Relaxed structures from a DFT study of P on As's site at the perfect screw dislocation in GaAs (F-43m)

They can include metastable forms and reference structures, such as a clean host or a free molecule. Learned potentials proposed many of the starting structures, and made any amorphous part.

The defect in the dipole's cell (As287Ga288P), relaxed in r2SCAN:
576
Lattice="21.2493 -19.6576 2.0034 20.655 19.6576 -2.0062 0 0 16.0337" pbc="T T T"
Ga 30.107 10.231 -0.97
As 27.776 9.463 -0.753
Ga 13.838 6.895 -0.677
As 13.84 9.35 -0.749
As 25.466 6.179 -0.56
Ga 16.155 10.178 -0.595
Ga 23.125 10.259 -0.565
As 16.154 12.633 -0.559
Ga 25.43 13.556 -0.59
As 18.511 6.123 -0.502
Ga 20.822 6.964 -0.484
As 20.811 9.419 -0.526
As 23.114 12.716 -0.504
Ga 18.462 13.475 -0.47
Ga 18.541 3.671 -0.358
As 18.432 15.928 -0.328
Ga 20.734 16.782 -0.295
Ga 40.73 0.399 0.027
As 20.661 19.231 -0.029
Ga 5.789 0.482 0.114
Ga 29.998 0.544 0.302
As 25.71 -3.658 0.387
Ga 14.123 -2.956 0.384
As 5.688 2.921 0.387
Ga 35.98 3.604 0.432
Ga 28.027 -2.812 0.47
As 33.673 2.728 0.604
Ga 8.004 3.695 0.622
As 11.854 -3.884 0.695
As 8.009 6.161 0.735
As 30.405 -6.948 0.841
Ga 11.812 -6.299 0.775
Ga 31.287 6.952 0.907
As 10.335 9.4 0.986
As 31.292 9.411 0.984
As 9.46 -6.971 1.122
Ga 10.33 6.939 1.065
Ga 32.714 -6.148 1.203
As 28.942 6.249 1.218
Ga 12.666 10.173 1.212
As 32.699 -3.666 1.282
As 12.727 2.784 1.332
Ga 28.953 3.826 1.294
Ga 26.616 10.277 1.295
As 15.016 6.094 1.375
As 17.324 9.378 1.427
As 24.296 9.453 1.424
As 26.616 12.739 1.366
Ga 14.981 13.448 1.432
Ga 7.04 -2.769 1.53
Ga 15.031 3.635 1.522
As 21.992 6.155 1.528
Ga 17.332 6.922 1.478
Ga 24.303 6.997 1.452
Ga 19.637 10.217 1.478
As 19.625 12.672 1.529
Ga 21.934 13.513 1.525
As 4.739 -3.641 1.587
Ga 35.03 -2.931 1.583
As 26.664 2.904 1.581
As 10.712 -0.569 1.661
As 19.712 2.85 1.683
Ga 22.014 3.699 1.669
As 21.896 15.966 1.682
As 34.889 -0.486 1.905
Ga 12.946 0.369 1.919
Ga 26.608 0.436 1.9
As 17.504 -0.453 2.026
As 24.341 -0.398 1.984
Ga 2.283 0.437 2.006
Ga 19.797 0.403 1.972
Ga 37.215 0.372 2.007
As 6.958 -0.334 2.098
As 20.007 -16.809 2.294
Ga 22.31 -15.954 2.309
As 22.201 -3.693 2.288
Ga 17.572 -2.904 2.277
Ga 24.503 -2.838 2.324
As 22.284 -13.5 2.446
As 19.923 -6.989 2.444
Ga 22.233 -6.146 2.447
As 15.271 -3.753 2.406
As 37.169 2.813 2.388
Ga 4.534 3.729 2.409
Ga 17.625 -12.746 2.493
Ga 24.595 -12.663 2.519
As 17.62 -10.288 2.545
As 24.593 -10.205 2.549
Ga 19.933 -9.446 2.494
Ga 15.281 -6.206 2.541
As 15.309 -13.588 2.592
As 26.911 -6.906 2.608
As 29.269 -3.63 2.614
Ga 10.612 -2.915 2.615
Ga 26.907 -9.362 2.682
As 9.176 3.012 2.724
Ga 32.477 3.634 2.743
Ga 12.966 -9.478 2.761
As 12.97 -7.029 2.775
Ga 29.243 -6.1 2.787
As 32.477 6.1 2.837
Ga 30.03 0.603 2.908
Ga 30.112 10.246 3.041
Ga 9.076 0.607 3.07
As 11.523 6.108 3.138
As 33.919 -7.034 3.202
Ga 8.289 -6.102 3.191
Ga 11.525 3.64 3.232
As 30.129 3.007 3.254
Ga 13.842 6.918 3.338
Ga 27.782 7.007 3.278
As 13.832 9.379 3.27
As 27.784 9.463 3.272
As 8.314 -3.631 3.365
Ga 31.566 -2.916 3.354
Ga 16.152 10.189 3.414
Ga 23.121 10.252 3.444
Ga 25.426 13.547 3.411
As 18.504 6.112 3.506
As 25.467 6.186 3.45
Ga 20.816 6.957 3.522
As 20.807 9.412 3.481
As 16.144 12.645 3.45
As 23.112 12.707 3.502
Ga 18.455 13.483 3.54
As 36.22 -3.756 3.569
As 16.217 2.812 3.587
Ga 25.489 3.731 3.568
Ga 38.521 -2.907 3.698
Ga 3.542 -2.835 3.651
As 23.186 2.887 3.691
Ga 18.529 3.657 3.652
As 18.425 15.938 3.689
Ga 20.726 16.79 3.721
As 38.455 -0.455 3.948
As 27.911 -0.336 3.881
As 3.386 -0.396 3.993
As 20.961 -0.424 4
Ga 16.264 0.373 3.969
Ga 23.239 0.438 3.971
Ga 40.748 0.401 4.003
As 20.636 19.239 3.996
As 13.937 -0.483 4.071
Ga 5.653 0.438 4.078
Ga 33.9 0.367 4.056
As 23.481 -16.772 4.289
Ga 18.826 -16.001 4.33
As 18.74 -3.727 4.295
Ga 21.041 -2.873 4.265
As 31.668 -0.573 4.313
Ga 18.762 -6.181 4.442
As 25.693 -3.641 4.394
Ga 14.079 -2.927 4.391
Ga 27.995 -2.77 4.449
As 5.71 2.906 4.397
As 18.801 -13.544 4.476
As 25.762 -13.475 4.53
Ga 21.113 -12.699 4.459
As 21.105 -10.242 4.5
Ga 23.42 -9.401 4.537
As 16.454 -7.023 4.53
As 23.412 -6.943 4.477
Ga 35.984 3.631 4.457
Ga 14.146 -12.765 4.643
Ga 16.458 -9.478 4.566
Ga 25.727 -6.1 4.567
As 33.681 2.782 4.644
Ga 28.075 -12.655 4.701
As 14.146 -10.313 4.714
As 28.076 -10.203 4.708
As 11.745 -3.663 4.681
Ga 7.998 3.832 4.682
Ga 11.76 -6.148 4.776
As 7.988 6.254 4.759
Ga 30.403 -9.425 4.938
As 30.412 -6.97 4.856
Ga 31.283 6.936 4.908
As 10.339 9.412 4.996
As 31.289 9.398 4.987
As 9.451 -6.947 5.139
Ga 10.334 6.955 5.072
Ga 32.763 -6.299 5.202
As 28.962 6.16 5.24
As 32.804 -3.883 5.282
Ga 12.665 10.183 5.256
Ga 26.604 10.286 5.301
As 12.721 2.735 5.371
Ga 28.957 3.694 5.355
As 15.011 6.076 5.383
As 17.323 9.374 5.432
As 24.292 9.448 5.433
As 26.6 12.739 5.378
Ga 7.059 -2.812 5.504
Ga 15.028 3.61 5.54
As 21.986 6.156 5.535
Ga 17.328 6.916 5.486
Ga 24.297 6.991 5.462
Ga 19.637 10.216 5.485
As 19.629 12.673 5.533
Ga 14.981 13.445 5.454
Ga 21.941 13.518 5.53
As 4.744 -3.657 5.588
Ga 35.074 -2.957 5.591
As 26.642 2.921 5.591
Ga 9.041 0.554 5.676
As 19.711 2.85 5.688
Ga 22.014 3.702 5.672
As 21.908 15.974 5.686
As 35.14 -0.508 5.933
Ga 19.78 0.4 5.948
Ga 26.743 0.482 5.863
As 17.498 -0.461 5.973
As 6.832 -0.391 6.028
As 24.439 -0.381 5.989
Ga 37.381 0.375 6.019
Ga 12.851 0.328 6.135
Ga 2.276 0.438 6.052
As 20.008 -16.81 6.297
Ga 22.31 -15.961 6.312
As 22.213 -3.683 6.306
Ga 17.562 -2.909 6.27
Ga 24.517 -2.824 6.345
As 15.263 -3.762 6.386
As 37.197 2.81 6.389
Ga 4.531 3.729 6.391
As 22.287 -13.506 6.453
Ga 17.631 -12.735 6.505
Ga 24.598 -12.664 6.528
Ga 19.938 -9.438 6.506
As 19.929 -6.982 6.458
Ga 15.277 -6.216 6.536
Ga 22.241 -6.138 6.46
As 15.317 -13.569 6.613
As 17.624 -10.278 6.558
As 24.589 -10.21 6.556
As 26.901 -6.93 6.61
As 29.226 -3.656 6.592
Ga 12.961 -9.484 6.735
Ga 26.908 -9.387 6.684
As 12.96 -7.029 6.722
As 9.171 2.869 6.656
Ga 29.221 -6.113 6.786
Ga 10.61 -3.016 6.828
Ga 32.434 3.641 6.785
As 31.649 -0.593 6.907
As 32.46 6.105 6.852
Ga 30.107 10.231 7.047
As 10.696 -0.591 7.086
As 11.508 6.103 7.141
Ga 8.268 -6.109 7.212
Ga 31.562 -3.017 7.172
Ga 11.48 3.64 7.207
As 33.913 -7.022 7.271
As 30.125 2.868 7.338
Ga 13.838 6.895 7.346
Ga 27.774 7.016 7.254
As 13.84 9.351 7.28
As 27.777 9.463 7.264
As 8.271 -3.652 7.405
Ga 16.156 10.177 7.423
Ga 25.43 13.556 7.427
As 18.511 6.123 7.515
As 25.466 6.18 7.457
Ga 20.822 6.964 7.533
As 20.811 9.419 7.49
Ga 23.125 10.259 7.452
As 16.154 12.632 7.459
As 23.114 12.716 7.513
Ga 18.462 13.475 7.548
As 36.215 -3.76 7.605
As 16.242 2.817 7.603
Ga 25.483 3.725 7.604
Ga 38.513 -2.909 7.722
Ga 3.558 -2.827 7.654
As 23.177 2.887 7.697
Ga 18.542 3.671 7.659
As 18.43 15.929 7.699
Ga 20.732 16.782 7.727
Ga 33.804 0.326 7.857
Ga 23.229 0.437 7.944
As 38.451 -0.462 8.02
As 3.485 -0.383 8.007
As 20.934 -0.42 7.993
As 27.787 -0.392 7.966
Ga 16.428 0.38 7.973
Ga 40.732 0.401 8.044
As 20.661 19.232 7.989
As 14.188 -0.505 8.059
Ga 5.789 0.482 8.132
As 23.474 -16.769 8.302
Ga 18.839 -15.99 8.339
As 18.723 -3.721 8.3
Ga 21.025 -2.869 8.268
Ga 29.995 0.552 8.318
Ga 18.752 -6.177 8.45
As 25.706 -3.657 8.409
Ga 14.123 -2.956 8.4
As 5.689 2.922 8.404
Ga 35.981 3.607 8.449
As 18.81 -13.538 8.483
As 25.765 -13.473 8.542
Ga 21.119 -12.697 8.465
As 21.109 -10.242 8.508
Ga 23.422 -9.403 8.546
As 16.441 -7.016 8.54
As 23.413 -6.948 8.487
Ga 28.023 -2.812 8.497
Ga 16.447 -9.473 8.576
Ga 25.728 -6.111 8.575
As 33.674 2.732 8.62
Ga 8.004 3.696 8.639
Ga 14.132 -12.749 8.656
Ga 28.072 -12.632 8.745
As 14.125 -10.285 8.723
As 28.077 -10.182 8.734
As 11.854 -3.883 8.712
Ga 11.812 -6.299 8.792
As 8.01 6.163 8.752
Ga 30.41 -9.41 8.95
As 30.405 -6.946 8.86
Ga 31.287 6.953 8.924
As 10.336 9.403 9.003
As 31.292 9.411 9.001
As 9.46 -6.971 9.139
Ga 10.33 6.941 9.082
Ga 32.714 -6.148 9.22
As 28.942 6.249 9.237
Ga 12.662 10.186 9.237
As 32.699 -3.665 9.327
As 12.728 2.784 9.35
Ga 28.953 3.826 9.315
Ga 26.617 10.277 9.312
As 15.018 6.093 9.394
As 17.325 9.378 9.445
As 24.297 9.453 9.44
As 26.617 12.739 9.383
Ga 14.979 13.448 9.447
Ga 7.04 -2.769 9.547
Ga 15.031 3.634 9.54
As 21.992 6.155 9.545
Ga 17.333 6.922 9.495
Ga 24.304 6.997 9.469
Ga 19.638 10.216 9.495
As 19.625 12.671 9.546
Ga 21.935 13.513 9.542
As 4.739 -3.641 9.605
Ga 35.031 -2.93 9.6
As 26.664 2.904 9.598
As 10.713 -0.569 9.679
As 19.712 2.85 9.7
Ga 22.014 3.699 9.686
As 21.898 15.966 9.7
As 34.888 -0.485 9.922
Ga 12.947 0.368 9.937
Ga 26.608 0.435 9.917
As 17.504 -0.453 10.043
As 24.341 -0.398 10.001
Ga 2.284 0.438 10.024
Ga 19.797 0.403 9.989
Ga 37.214 0.373 10.022
As 6.958 -0.333 10.115
As 20.008 -16.807 10.311
Ga 22.311 -15.953 10.326
As 22.198 -3.693 10.306
Ga 17.572 -2.904 10.294
Ga 24.499 -2.838 10.344
As 15.271 -3.753 10.422
As 37.169 2.813 10.405
Ga 4.536 3.732 10.426
As 22.285 -13.499 10.463
Ga 17.626 -12.745 10.51
Ga 24.597 -12.661 10.536
Ga 19.933 -9.445 10.511
As 19.922 -6.989 10.461
Ga 22.233 -6.146 10.464
As 15.31 -13.586 10.609
As 17.62 -10.287 10.562
As 24.595 -10.203 10.566
As 26.913 -6.905 10.625
Ga 15.281 -6.207 10.558
As 29.291 -3.628 10.641
Ga 10.612 -2.915 10.632
Ga 26.909 -9.36 10.699
As 9.176 3.013 10.74
Ga 12.966 -9.478 10.778
As 12.97 -7.029 10.792
Ga 29.243 -6.095 10.807
Ga 32.477 3.633 10.76
Ga 30.032 0.591 10.923
As 32.477 6.099 10.854
Ga 9.076 0.607 11.086
Ga 30.112 10.246 11.058
As 33.912 -7.015 11.23
Ga 8.289 -6.102 11.207
Ga 11.525 3.641 11.249
As 11.523 6.109 11.155
As 30.132 2.998 11.271
Ga 27.782 7.007 11.296
As 13.832 9.382 11.286
As 27.784 9.463 11.289
As 8.315 -3.631 11.381
Ga 31.603 -2.939 11.427
Ga 13.841 6.92 11.355
Ga 16.153 10.191 11.431
Ga 25.427 13.547 11.428
As 18.505 6.112 11.523
As 25.468 6.186 11.467
Ga 20.817 6.956 11.539
As 20.808 9.412 11.497
Ga 23.122 10.251 11.461
As 16.143 12.646 11.467
As 23.113 12.707 11.519
As 36.203 -3.758 11.593
As 16.219 2.811 11.604
Ga 25.49 3.731 11.585
Ga 18.454 13.482 11.557
Ga 38.507 -2.907 11.722
Ga 3.543 -2.835 11.668
As 23.186 2.887 11.708
Ga 18.53 3.656 11.668
As 18.422 15.937 11.706
Ga 20.725 16.789 11.737
As 27.912 -0.339 11.897
As 38.452 -0.456 11.965
As 3.386 -0.395 12.01
As 20.961 -0.424 12.017
Ga 16.265 0.372 11.986
Ga 23.239 0.438 11.988
Ga 40.746 0.4 12.02
As 20.635 19.238 12.013
As 13.938 -0.483 12.088
Ga 5.654 0.439 12.095
Ga 33.901 0.367 12.076
As 23.482 -16.771 12.306
Ga 18.826 -16.001 12.346
As 18.739 -3.727 12.312
Ga 21.039 -2.873 12.282
As 31.671 -0.58 12.339
As 25.694 -3.641 12.409
Ga 14.079 -2.928 12.408
As 5.71 2.907 12.414
As 18.801 -13.544 12.493
As 25.765 -13.471 12.547
Ga 21.113 -12.699 12.476
As 21.105 -10.242 12.517
As 16.454 -7.023 12.547
As 23.411 -6.943 12.494
Ga 18.762 -6.181 12.459
Ga 27.998 -2.775 12.464
Ga 35.984 3.63 12.474
Ga 16.457 -9.478 12.583
Ga 23.42 -9.401 12.553
Ga 25.727 -6.1 12.583
Ga 14.145 -12.765 12.66
Ga 28.079 -12.649 12.718
As 14.146 -10.313 12.731
As 28.083 -10.194 12.725
As 11.745 -3.664 12.698
As 33.681 2.781 12.661
Ga 7.998 3.834 12.699
Ga 11.76 -6.149 12.793
As 7.989 6.256 12.776
As 30.423 -6.952 12.872
Ga 31.283 6.935 12.925
Ga 30.411 -9.411 12.955
As 10.339 9.416 13.012
As 31.289 9.397 13.004
Ga 10.335 6.957 13.088
As 9.451 -6.948 13.156
Ga 32.764 -6.22 13.22
P 32.799 -3.873 13.305
As 28.963 6.156 13.257
Ga 12.661 10.197 13.264
Ga 26.604 10.287 13.318
As 12.721 2.734 13.387
Ga 28.96 3.689 13.371
As 15.013 6.074 13.397
As 17.323 9.375 13.448
As 24.292 9.447 13.45
As 26.6 12.739 13.395
Ga 7.06 -2.812 13.521
Ga 17.328 6.916 13.502
Ga 24.297 6.991 13.479
Ga 19.638 10.215 13.501
As 19.629 12.673 13.549
Ga 14.98 13.448 13.472
Ga 21.941 13.517 13.546
As 4.746 -3.657 13.604
Ga 35.011 -2.984 13.601
As 26.643 2.92 13.607
Ga 15.029 3.609 13.555
As 21.986 6.156 13.552
Ga 9.041 0.555 13.692
As 19.711 2.85 13.705
Ga 22.014 3.702 13.689
As 21.91 15.973 13.7
As 35.131 -0.528 13.95
Ga 26.744 0.48 13.879
As 17.499 -0.461 13.99
As 6.833 -0.39 14.045
As 24.44 -0.382 14.006
Ga 19.781 0.4 13.965
Ga 37.373 0.363 14.036
Ga 2.276 0.437 14.069
Ga 12.852 0.328 14.151
As 20.006 -16.811 14.314
Ga 22.309 -15.961 14.329
As 22.213 -3.683 14.322
Ga 17.562 -2.909 14.288
As 15.263 -3.762 14.403
Ga 24.517 -2.825 14.36
As 37.191 2.801 14.406
Ga 4.531 3.728 14.408
As 22.287 -13.506 14.469
Ga 17.63 -12.736 14.522
Ga 24.598 -12.664 14.545
Ga 19.938 -9.439 14.523
As 19.929 -6.982 14.475
Ga 22.241 -6.139 14.476
As 15.317 -13.57 14.63
As 17.624 -10.279 14.575
As 24.59 -10.21 14.573
As 26.9 -6.93 14.627
Ga 15.277 -6.216 14.553
As 29.237 -3.657 14.601
Ga 26.908 -9.387 14.7
As 12.96 -7.03 14.739
As 9.171 2.869 14.672
Ga 12.961 -9.485 14.752
Ga 29.219 -6.113 14.8
Ga 10.61 -3.016 14.845
Ga 32.435 3.639 14.803
As 31.654 -0.607 14.923
As 32.46 6.103 14.869
Ga 31.591 -3.041 15.139
As 10.697 -0.591 15.102
Ga 8.268 -6.109 15.229
Ga 11.48 3.64 15.223
As 11.508 6.103 15.157
As 33.908 -7.004 15.278
Ga 27.774 7.015 15.269
As 8.272 -3.652 15.421
As 30.128 2.861 15.354
As 36.198 -3.759 15.611
As 16.242 2.817 15.62
Ga 25.484 3.724 15.621
Ga 38.502 -2.909 15.733
Ga 3.56 -2.827 15.669
As 23.177 2.887 15.714
Ga 33.804 0.322 15.873
As 38.449 -0.463 16.038
As 3.485 -0.383 16.023
As 20.934 -0.42 16.009
As 27.787 -0.393 15.983
Ga 16.428 0.38 15.99
Ga 23.23 0.436 15.96
As 14.188 -0.505 16.075
As 23.474 -16.769 16.319
As 18.724 -3.721 16.317
Ga 21.026 -2.869 16.285
Ga 18.834 -15.995 16.356
As 18.807 -13.542 16.5
Ga 21.117 -12.699 16.482
As 21.108 -10.244 16.524
As 23.412 -6.949 16.504
Ga 18.752 -6.177 16.467
As 25.764 -13.473 16.558
Ga 16.447 -9.473 16.593
Ga 23.422 -9.404 16.563
As 16.441 -7.016 16.557
Ga 25.727 -6.112 16.591
Ga 14.132 -12.75 16.673
As 14.125 -10.286 16.74
Ga 28.072 -12.633 16.762
As 28.077 -10.183 16.751
Ga 30.409 -9.411 16.968
